Crystal, Space group, System, Theory, Remark, Result
amorphous In-Ga-Zn oxide (In:Ga:Zn = 2:1:2), -, "In atom (neighbours O at 2.14, 2.14, 2.15, 2.16 and 2.18 Å; nearest metal Zn at 2.93 Å; 4.56 Å from the defect) at an O vacancy (charge +1; the missing O was bonded to 2 In and 1 Zn; nearest metals In at 2.0 Å, In at 2.1 Å, Zn at 2.3 Å, Zn at 2.9 Å and Ga at 3.6 Å)", r2SCAN, not checked against measurements; a learned potential made the glass; it may ionize in a larger cell; this method's Ga and In couplings were 30 to 70% too small in two measured radicals; the isotropic part lacks core polarization; this form is never the stable one in HSE06, ¹¹⁵In isotropic hyperfine coupling constant 116 MHz; smallest-magnitude principal value of the ¹¹⁵In hyperfine tensor 115 MHz; principal ¹¹⁵In hyperfine coupling constant of intermediate magnitude 116 MHz; ¹¹⁵In hyperfine coupling tensor principal component (largest in magnitude) 117 MHz
the reaction CH2C* → CHC* + H* on Rh(211), -, -, r²SCAN+rVV10//rev-vdW-DF2, the same calculation in rev-vdW-DF2 missed its lab check; the slab's lower magnetic state isn't used, forward activation barrier from the adsorbed reactant 0.26 eV
reaction MoH2Cp2* → MoH2(Cp)* + (Cp)* on Mo(321), -, -, rev-vdW-DF2, this method missed its lab check; the saddle has no imaginary mode on a rigid slab; it probably has a faster way to split, forward activation barrier from the adsorbed reactant 0.01 eV; energy of the activated complex relative to the reactant in the gas phase -4.54 eV
Si2CN4, Aea2, P on Si's site, r²SCAN with HSE06 band edges, the host's gap may be too narrow; this method missed its lab check, charge-state transition level (+/−) referenced to the VBM 3.75 eV; charge-state transition level (+/−) under the CBM 2.02 eV